Simulation summary

Within RPBE//rev-vdW-DF2, the reaction CH3CH2OH* → CH3CHOH* + H* on Ru(0001) precovered with 2.5 acac per nm² (1.59 nm² cell, acac: acetylacetonate) (remark: the clean surface's cell may differ in width) is found to have a transition-state energy relative to that on the clean surface, both referenced to the gas phase of 0.35 eV.